First-principles data

- KInO₂ in R3̄m, No. 166: HSE06 hybrid DFT theoretical least direct gap 3.95 eV
- PbNbF₆ in C2/m, No. 12: HSE06 hybrid DFT theoretical least direct gap 2.31 eV
- orthorhombic lanthanum indate: HSE06 hybrid DFT theoretical least direct gap 4.31 eV
- KGa3 in I-4m2: HSE06 hybrid DFT theoretical least direct gap 0.68 eV